- α-strontium metasilicate, sulfur incorporated on the oxygen sublattice ($\mathrm{S_{O}}$) (site 4 of 5), 1 in 18: r2SCAN+D3(BJ)-ATM (remark: doubtful: it includes the strain energy of another functional's geometry) ΔE$_{sub}$ 3.24 eV
- CdI2-type vanadium(II) bromide (P$\bar{3}$m1), 2D sheet, 1 layer: MS0 (remark: not the ground state) CBM depth below vacuum 2.61 eV
- Zn$_2$PN$_3$ (Cmc2$_1$), selenium incorporated on the nitrogen sublattice ($\mathrm{Se_{N}}$) (next to 1 P), 1 in 18: r2SCAN net magnetic moment of the simulation cell (spin only) 1 μB, largest local magnetic moment (spin contribution) 0.123 μB
- Y$_4$ScAs$_5$ (I4/m), (001) surface, 8.5 Å film: LDA (remark: doubtful) E$_{vac}$ − E$_F$ 4.12 eV
- K$_2$BaBiH (P2/m), cesium incorporated on the barium sublattice ($\mathrm{Cs_{Ba}}$), 1 in 6: MS2 (remark: doubtful: it includes the strain energy of another functional's geometry) ΔE$_{sub}$ 1.12 eV
- hafnium dioxide (P4$_2$/nmc), tellurium incorporated on the hafnium sublattice ($\mathrm{Te_{Hf}}$), 1 in 16: PBEsol ΔE$_{sub}$ 8.22 eV
- ScMnSi, (100)-cut slab, about 8 Å thick (on the ordered crystal's own axes): SOGGA electronic density of states near the Fermi level (within about 0.2 eV) 1.004 states/eV per atom, DOS spin polarization near E$_F$ -13.69 %, largest local magnetic moment (spin contribution) 2.613 μB
- ordered SnCd$_{0.75}$Hg$_{0.25}$S$_2$ (P$\bar{3}$m1): r2SCAN volume per atom 25.8 Å³ per atom
- Ir$_4$Zn$_5$ (I4/mmm), (110) surface, 22.5 Å film: r2SCAN E$_{vac}$ − E$_F$ 5.10 eV
- Nb$_2$VWC$_3$ (R3m), neutral niobium self-interstitial ($\mathrm{Nb_{i}}$), 28-atom cell: WC (remark: doubtful: a label or description may not fit the structure that was computed) electronic density of states near the Fermi level (within about 0.4 eV) 0.457 states/eV per atom
- VSi2 (I4/mmm), Pb substituting for Si, 1 in 18: LDA electronic density of states near the Fermi level (within about 0.4 eV) 0.457 states/eV per atom
- ordered In$_{0.75}$Al$_{0.25}$P$_{0.5}$Sb$_{0.5}$ (Fmm2), neutral aluminum self-interstitial ($\mathrm{Al_{i}}$), 32-atom cell, from the pure elements: HSE06 (remark: doubtful: it includes the strain energy of another functional's geometry) defect formation enthalpy ΔH$_f$ 2.39 eV
- Heusler ZrAu2In (Fm-3m): r2SCAN+SOC electronic density of states near the Fermi level (within about 0.4 eV) 0.332 states/eV per atom
- Sr3B2O6 (R-3c), Ge substituting for B, 1 in 8: r2SCAN+D3(BJ)-ATM ΔE$_{sub}$ 4.24 eV
- BaTiAsPO$_8$ (P3): PBEsol (remark: doubtful) electron effective mass m* 3.63 mₑ
- BaZrP2 (R-3m): vdW-DF-cx electronic density of states near the Fermi level (within about 0.2 eV) 0.190 states/eV per atom, avg. Fermi velocity v$_F$ 5.320 10⁵ m/s